Simulation summary

formula	symmetry	system	functional	result
PtIn2	Fm-3m	sheared by +3% between the [110] and [001] axes	HSEsol	lowest optical phonon at the zone centre (negative if imaginary) 138.6 cm⁻¹
GeSi7	P-4m2	+1.5% isotropic strain within the (001) plane	DFT-r2SCAN	lowest optical phonon at the zone centre (negative if imaginary) 109.5 cm⁻¹; mean lattice thermal conductivity at 300 K 68.09 W/(m K); lattice thermal conductivity across the c axis at 300 K 78.40 W/(m K); lattice thermal conductivity along the c axis at 300 K 47.47 W/(m K); mean lattice thermal conductivity at 300 K with a single isotope of each element 75.51 W/(m K)
FePt2Ni	P4/mmm	-	DFT-r2SCAN	lowest optical phonon at the zone centre (negative if imaginary) 102.0 cm⁻¹
Ba3O2S	P-3m1	-	MACE-MPA-0 (machine-learned potential)	lowest optical phonon at the zone centre (negative if imaginary) 37.47 cm⁻¹
CTe2	Pa-3	at 1.5 GPa	r2SCAN+D3(BJ)	lowest optical phonon at the zone centre (negative if imaginary) 22.65 cm⁻¹
Mg2Al2S3Te2	P-3m1	-2.4% (0001) biaxial strain, out-of-plane dimension fixed	r2SCAN+D3(BJ)	lowest optical phonon at the zone centre (negative if imaginary) 33.44 cm⁻¹
Ta2GeSi3	P4/nmm	-	PET-OMAD-S (machine-learned potential)	lowest optical phonon at the zone centre (negative if imaginary) 110.3 cm⁻¹
Zn2BiSbO6	R-3	-	r2SCAN+D3(BJ)	lowest optical phonon at the zone centre (negative if imaginary) -30.75 cm⁻¹; mean electronic relative permittivity 4.660; long-wavelength refractive index (mean over directions) 2.159; birefringence (extraordinary less ordinary index) 0.080